Computed values

bare C54-TiSi2(001), surface Ti atom (bonded to 8 Si, and to F of the adsorbate; 0.1 Å above the adsorbate-free surface's top heavy atom; one of 2 alike) beside intact adsorbed TiF4, coverage 0.64 per nm² | PBEsol ΔSCF on r²SCAN+rVV10 geometries (remark: its lab check passed, but had no case like this; the thin slab distorts; the surface is metastable, as it has a lower form) | Ti 2p3/2 chemical shift referenced to the substrate's own Ti 2p3/2 line: 0.86 eV
clean (100) surface of TiN, surface Ti atom (bonded to H and 5 N; 0.1 Å below the adsorbate-free surface's top heavy atom; one of 2 alike) beside intact adsorbed SiH3Cl, coverage 0.86 per nm² | PBEsol ΔSCF on r²SCAN+rVV10 geometries (remark: its lab check passed, but had no case like this; at best metastable, as a reacted form is lower) | Ti 2p3/2 chemical shift referenced to the substrate's own Ti 2p3/2 line: -0.03 eV
hydroxylated anatase TiO2(001), with 4.7 terminal OH per nm², surface Ti atom (bonded to 5 O, and to O of the adsorbate; 1.5 Å below the adsorbate-free surface's top heavy atom) beside the adsorbed product of the step O-TiBr3* + H2O → O-TiBr2(OH)* + HBr (earlier: TiBr4 binds at O-H and loses Br as HBr), coverage 0.78 per nm² | PBEsol ΔSCF on r²SCAN+rVV10 geometries (remark: its lab check passed, but had no case like this; the real surface's full reconstruction is left out; the product may have lower forms; less sure, as electrons probably drifted into a level that the hole pulls down; less sure for a transition metal in a compound) | Ti 2p3/2 chemical shift referenced to the substrate's own Ti 2p3/2 line: 0.06 eV
hydroxylated monoclinic HfO2(-111), with 2.3 terminal OH and 2.3 bridging OH per nm², Ti atom (in C6H15O3Ti; bonded to 3 O, and to 2 O of the surface) of the adsorbed product of the step O-Ti(OiPr)3* + H2O → O-Ti(OH)(OiPr)2* + iPrOH (earlier: Ti(OiPr)4 binds at O-H and loses OiPr as iPrOH), coverage 0.76 per nm² | r²SCAN ΔSCF on r²SCAN+rVV10 geometries (remark: not checked against measurements; the product may have lower forms; less sure for a transition metal in a compound) | core-level Ti 2p3/2 binding-energy shift (relative to Ti bonded to 4 O in gaseous Ti(OiPr)4): 0.22 eV | initial-state part of the Ti 2p3/2 shift (relative to Ti bonded to 4 O in gaseous Ti(OiPr)4): 1.24 eV | final-state (screening) part of the Ti 2p3/2 shift (relative to Ti bonded to 4 O in gaseous Ti(OiPr)4): -1.02 eV
bare Co(0001), Ti atom (in C6H18N3Ti; bonded to 3 N, and to 2 Co of the surface) of the adsorbed product of the step Ti(NMe2)4 → Ti(NMe2)3* + NMe2*, coverage 1.19 per nm² | PBEsol ΔSCF on r²SCAN+rVV10 geometries (remark: not checked against measurements; the product may have lower forms; less sure for a transition metal in a compound) | core-level Ti 2p3/2 binding-energy shift (relative to Ti bonded to 4 N in gaseous Ti(NMe2)4, after adding the adsorbate-free surface's work function): -0.46 eV
bare (-111) surface of monoclinic ZrO2, Ti atom (bonded to 4 N, and to 2 O of the surface) of intact adsorbed Ti(NMe2)4, coverage 0.75 per nm² | HSE06 ΔSCF on r²SCAN+rVV10 geometries (remark: not checked against measurements; less sure for a transition metal in a compound) | core-level Ti 2p3/2 binding-energy shift (relative to Ti bonded to 4 N in gaseous Ti(NMe2)4): 0.86 eV
amorphous Ta2O5 with 4.7 OH groups/nm², Ti atom (in C6H15O3Ti; bonded to 3 O, and to 3 O of the surface) of the adsorbed product of the step O-Ti(OiPr)3* + H2O → O-Ti(OH)(OiPr)2* + iPrOH (earlier: Ti(OiPr)4 binds at O-H and loses OiPr as iPrOH), coverage 0.79 per nm² | r²SCAN ΔSCF on r²SCAN+rVV10 geometries (remark: not checked against measurements; one small patch, and a learned potential made the glass; the surface is metastable, as it has a lower form; the product may have lower forms; less sure for a transition metal in a compound) | core-level Ti 2p3/2 binding-energy shift (relative to Ti bonded to 4 O in gaseous Ti(OiPr)4): -0.08 eV | initial-state part of the Ti 2p3/2 shift (relative to Ti bonded to 4 O in gaseous Ti(OiPr)4): 0.97 eV | final-state (screening) part of the Ti 2p3/2 shift (relative to Ti bonded to 4 O in gaseous Ti(OiPr)4): -1.05 eV